Relaxed structures from a DFT study of CH3C(C)(CH3)NH2 adsorbed on W(110)

They can include metastable forms and reference structures, such as a clean host or a free molecule. Learned potentials proposed many of the starting structures, and made any amorphous part.

A slab (C4H8NW64), relaxed in rev-vdW-DF2 with the first 32 atoms held:
77
Lattice="10.9878 0 0 -3.6626 10.3594 0 0 0 25" pbc="T T F"
W 0 0 6
W 2.747 0 6
W 5.494 0 6
W 8.241 0 6
W -0.916 2.59 6
W 1.831 2.59 6
W 4.578 2.59 6
W 7.325 2.59 6
W -1.831 5.18 6
W 0.916 5.18 6
W 3.663 5.18 6
W 6.41 5.18 6
W -2.747 7.769 6
W 0 7.769 6
W 2.747 7.769 6
W 5.494 7.769 6
W 0.916 1.295 8.243
W 3.663 1.295 8.243
W 6.41 1.295 8.243
W 9.156 1.295 8.243
W 0 3.885 8.243
W 2.747 3.885 8.243
W 5.494 3.885 8.243
W 8.241 3.885 8.243
W -0.916 6.475 8.243
W 1.831 6.475 8.243
W 4.578 6.475 8.243
W 7.325 6.475 8.243
W -1.831 9.064 8.243
W 0.916 9.064 8.243
W 3.663 9.064 8.243
W 6.41 9.064 8.243
W 4.6 2.618 10.45
W 2.736 0.007 10.487
W 5.486 0.009 10.5
W 8.238 0.001 10.492
W -0.89 2.572 10.502
W 1.846 2.587 10.495
W 7.339 2.59 10.488
W -1.826 5.167 10.488
W 0.914 5.182 10.492
W 3.657 5.191 10.489
W 6.411 5.179 10.492
W 8.222 7.74 10.45
W -0.011 7.774 10.5
W 2.729 7.782 10.5
W 5.481 7.771 10.489
W -3.655 10.347 10.495
W 9.173 1.283 12.65
W 0.017 3.873 12.65
W 2.749 3.905 12.648
W 5.495 3.886 12.643
W 7.324 6.473 12.643
W 6.391 9.056 12.648
W 6.431 1.298 12.656
W 3.717 1.367 12.652
W 8.25 3.878 12.661
W -0.912 6.453 12.656
W 1.812 6.507 12.663
W 4.568 6.481 12.663
W -1.882 8.989 12.652
W 0.865 9.1 12.733
W 3.625 9.072 12.663
W 0.955 1.266 12.817
C -0.902 10.349 13.91
N 1.085 1.172 15.1
C 2.313 0.304 15.352
H 0.242 0.752 15.506
H 1.198 2.104 15.508
H 3.599 2.047 15.615
H -2.556 8.867 15.606
C 3.349 1.108 16.137
C -1.761 9.418 16.135
H 4.277 0.524 16.229
H -0.899 8.741 16.233
H 2.982 1.343 17.149
H -2.114 9.684 17.145

A slab (C4H8NW64), relaxed in rev-vdW-DF2 with the first 32 atoms held:
77
Lattice="10.9878 0 0 -3.6626 10.3594 0 0 0 25" pbc="T T F"
W 0 0 6
W 2.747 0 6
W 5.494 0 6
W 8.241 0 6
W -0.916 2.59 6
W 1.831 2.59 6
W 4.578 2.59 6
W 7.325 2.59 6
W -1.831 5.18 6
W 0.916 5.18 6
W 3.663 5.18 6
W 6.41 5.18 6
W -2.747 7.769 6
W 0 7.769 6
W 2.747 7.769 6
W 5.494 7.769 6
W 0.916 1.295 8.243
W 3.663 1.295 8.243
W 6.41 1.295 8.243
W 9.156 1.295 8.243
W 0 3.885 8.243
W 2.747 3.885 8.243
W 5.494 3.885 8.243
W 8.241 3.885 8.243
W -0.916 6.475 8.243
W 1.831 6.475 8.243
W 4.578 6.475 8.243
W 7.325 6.475 8.243
W -1.831 9.064 8.243
W 0.916 9.064 8.243
W 3.663 9.064 8.243
W 6.41 9.064 8.243
W 3.638 5.144 10.441
W 0.012 0.017 10.477
W 2.761 0.001 10.489
W -0.919 2.604 10.488
W 1.828 2.585 10.49
W 4.586 2.579 10.489
W 7.327 2.59 10.488
W 0.903 5.184 10.489
W 6.397 5.181 10.497
W 9.14 5.196 10.492
W -0.001 7.772 10.488
W 2.752 7.758 10.497
W 5.491 7.765 10.474
W 8.218 7.787 10.509
W 1.852 10.349 10.492
W 4.603 10.344 10.509
W 0.939 1.328 12.644
W 9.164 1.351 12.647
W 2.748 3.886 12.643
W -1.78 9.09 12.647
W 3.684 1.293 12.662
W 6.433 1.272 12.658
W -0.009 3.905 12.662
W 5.496 3.866 12.652
W 8.222 3.92 12.657
W 4.527 6.403 12.669
W -0.945 6.49 12.658
W 1.813 6.471 12.652
W 7.286 6.516 12.693
W 3.715 9.042 12.692
W 0.955 9.058 12.657
W 6.49 9.178 12.801
C 5.438 7.694 13.938
N 6.603 9.336 15.089
C 5.734 8.117 15.364
H 7.552 9.241 15.465
H 6.202 10.203 15.463
H 7.459 6.804 15.598
H 3.928 9.319 15.583
C 6.532 7.072 16.139
C 4.481 8.533 16.13
H 5.934 6.157 16.249
H 3.811 7.67 16.24
H 6.805 7.445 17.14
H 4.739 8.916 17.131
